Calculated properties

Task: estimate the DFT-r2SCAN result for C₆Ga₂Hf₉ [No. 162].
Answer: mass density 11.52 g/cm^3, decomposition energy (negative if stable) 92 meV/atom, cohesive energy of the solid 7.25 eV per atom and D(E_F) 0.28 per eV per atom

Q: What does DFT-r2SCAN give for Ru₃Zn₂ [No. 164]?
A: The mass density is 10.55 g/cm^3, the cohesive energy of the solid is 4.38 eV per atom and the D(E_F) is 0.605 per eV per atom.

Task: estimate the r2SCAN+rVV10 result for As₈Bi₈O₂₃ [No. 1].
Answer: mass density 7.39 g/cm^3, decomposition energy (negative if stable) 27 meV/atom and cohesive energy of the solid 4.18 eV per atom

Q: What does DFT-r2SCAN give for Pt₂SbSm₅ [No. 140]?
A: The mass density is 9.71 g/cm^3, the decomposition energy (negative if stable) is 16 meV/atom and the D(E_F) is 0.79 per eV per atom.

Q: What does DFT-r2SCAN give for Cl₄GdLi [No. 88]?
A: The mass density is 3.68 g/cm^3, the decomposition energy (negative if stable) is 1 meV/atom and the cohesive energy of the solid is 4.22 eV per atom.

Q: What does DFT-r2SCAN give for ClHoO₄W [No. 12]?
A: The mass density is 6.21 g/cm^3 and the decomposition energy (negative if stable) is -19 meV/atom.

Task: estimate the DFT-r2SCAN result for B₂₄Mg₄NaTa₉Zn₂ [No. 191].
Answer: mass density 7.57 g/cm^3, decomposition energy (negative if stable) 180 meV/atom, cohesive energy of the solid 6.23 eV per atom and D(E_F) 0.22 per eV per atom

Q: What does DFT-r2SCAN give for Fe4GaAl5 [Pmmm]?
A: The mass density is 5.49 g/cm^3, the decomposition energy (negative if stable) is 91 meV/atom, the cohesive energy of the solid is 4.09 eV per atom and the D(E_F) is 0.38 per eV per atom.

Q: What does DFT-r2SCAN give for Ba₂O₅W [No. 62]?
A: The mass density is 7.28 g/cm^3, the decomposition energy (negative if stable) is -23 meV/atom and the cohesive energy of the solid is 6.23 eV per atom.

Task: estimate the DFT-r2SCAN result for O₆Pb₂Zr [No. 136].
Answer: mass density 8.10 g/cm^3, decomposition energy (negative if stable) 46 meV/atom and cohesive energy of the solid 4.96 eV per atom

Task: estimate the r2SCAN+D4 result for AlSe₁₉Ta₉ [No. 8].
Answer: mass density 5.79 g/cm^3, decomposition energy (negative if stable) 118 meV/atom and D(E_F) 0.32 per eV per atom

Q: What does DFT-r2SCAN give for MgPt₄Sn₇ [No. 215]?
A: The mass density is 10.25 g/cm^3, the decomposition energy (negative if stable) is 1 meV/atom, the cohesive energy of the solid is 4.47 eV per atom and the D(E_F) is 0.33 per eV per atom.

Q: What does DFT-r2SCAN give for HfO₂ [No. 61]?
A: The mass density is 10.09 g/cm^3, the decomposition energy (negative if stable) is 5 meV/atom and the cohesive energy of the solid is 7.81 eV per atom.
Experiment gives HfO2 (phase not stated) a cohesive energy of 7.98 eV per atom (atomization enthalpy at 298 K, from measured heats, thermochemical cycle). Experiment gives HfO2 (tetragonal, P42/nmc) a density of 10 g/cm³.

Q: What does DFT-r2SCAN give for Ni5ZnGe3 [P63/mcm]?
A: The mass density is 8.92 g/cm^3, the decomposition energy (negative if stable) is 88 meV/atom, the cohesive energy of the solid is 4.22 eV per atom and the D(E_F) is 0.37 per eV per atom.

Q: What does DFT-r2SCAN give for CuO₂Tm [No. 58]?
A: The mass density is 8.73 g/cm^3 and the decomposition energy (negative if stable) is 175 meV/atom.

Task: estimate the DFT-r2SCAN result for Nb₂O₈RbTa [No. 13].
Answer: mass density 5.60 g/cm^3, decomposition energy (negative if stable) 42 meV/atom and cohesive energy of the solid 6.56 eV per atom

Q: What does DFT-r2SCAN give for GeHg₂O₄ [No. 70]?
A: The mass density is 8.60 g/cm^3, the decomposition energy (negative if stable) is 2 meV/atom and the cohesive energy of the solid is 3.32 eV per atom.

Q: What does DFT-r2SCAN give for LiMgN₂Y [No. 156]?
A: The mass density is 4.09 g/cm^3, the decomposition energy (negative if stable) is 29 meV/atom and the cohesive energy of the solid is 4.62 eV per atom.

Q: What does DFT-r2SCAN give for ZrAl [P4/mmm]?
A: The mass density is 5.11 g/cm^3, the decomposition energy (negative if stable) is 64 meV/atom, the cohesive energy of the solid is 5.12 eV per atom and the D(E_F) is 0.68 per eV per atom.
Experiment gives ZrAl (Cmcm) a density of 5.02 g/cm³ (X-ray density, Guinier X-ray diffraction).

Task: estimate the DFT-PBEsol result for As₂SeTh₃ [No. 71].
Answer: mass density 9.86 g/cm^3, decomposition energy (negative if stable) 0 meV/atom and D(E_F) 0.64 per eV per atom

Q: What does DFT-r2SCAN give for ThCr2Si2-type As₂BaPd₂?
A: The mass density is 7.80 g/cm^3, the decomposition energy (negative if stable) is 25 meV/atom, the cohesive energy of the solid is 4.02 eV per atom and the D(E_F) is 0.43 per eV per atom.

Q: What does DFT-r2SCAN give for BiHf₃Os₂ [No. 123]?
A: The mass density is 15.71 g/cm^3, the decomposition energy (negative if stable) is 142 meV/atom, the cohesive energy of the solid is 6.72 eV per atom and the D(E_F) is 0.27 per eV per atom.

Task: estimate the DFT-r2SCAN result for AlCaLiMg₂N₄Sr [No. 12].
Answer: mass density 3.42 g/cm^3 and cohesive energy of the solid 4.18 eV per atom

Task: estimate the DFT-r2SCAN result for AuInY₂ [No. 225].
Answer: mass density 8.13 g/cm^3, decomposition energy (negative if stable) 70 meV/atom, cohesive energy of the solid 4.24 eV per atom and D(E_F) 0.51 per eV per atom

Q: What does DFT-r2SCAN give for AgVMoTeO8 [C2]?
A: The mass density is 5.23 g/cm^3, the decomposition energy (negative if stable) is 29 meV/atom and the cohesive energy of the solid is 4.88 eV per atom.

Q: What does r2SCAN+rVV10 give for chalcopyrite Ga₀.₅Al₀.₅N?
A: The mass density is 4.78 g/cm^3, the decomposition energy (negative if stable) is 14 meV/atom and the cohesive energy of the solid is 5.27 eV per atom.

Q: What does DFT-r2SCAN give for Co₅FeTi₂ [No. 123]?
A: The mass density is 7.67 g/cm^3, the decomposition energy (negative if stable) is 66 meV/atom, the cohesive energy of the solid is 4.90 eV per atom and the D(E_F) is 0.63 per eV per atom.

Q: What does DFT-r2SCAN give for As₉S₇Y₈ [No. 6]?
A: The mass density is 5.28 g/cm^3, the decomposition energy (negative if stable) is 52 meV/atom, the cohesive energy of the solid is 4.98 eV per atom and the D(E_F) is 0.02 per eV per atom.

Q: What does r2SCAN+rVV10 give for Al₈Ga₂₃HfSb₃₂ [No. 44]?
A: The mass density is 5.30 g/cm^3, the decomposition energy (negative if stable) is 43 meV/atom, the cohesive energy of the solid is 3.25 eV per atom and the D(E_F) is 0.05 per eV per atom.

Q: What does DFT-r2SCAN give for PtRuSc₂ [No. 225]?
A: The mass density is 9.54 g/cm^3, the decomposition energy (negative if stable) is 16 meV/atom, the cohesive energy of the solid is 6.03 eV per atom and the D(E_F) is 0.23 per eV per atom.

Task: estimate the DFT-r2SCAN result for Mo16Ga5Al7B16 [Cmm2].
Answer: mass density 7.47 g/cm^3, decomposition energy (negative if stable) 24 meV/atom, cohesive energy of the solid 5.61 eV per atom and D(E_F) 0.25 per eV per atom

Q: What does DFT-r2SCAN give for BiCa₈Cu₈P₇ [No. 187]?
A: The mass density is 4.53 g/cm^3, the decomposition energy (negative if stable) is 33 meV/atom, the cohesive energy of the solid is 3.99 eV per atom and the D(E_F) is 0.05 per eV per atom.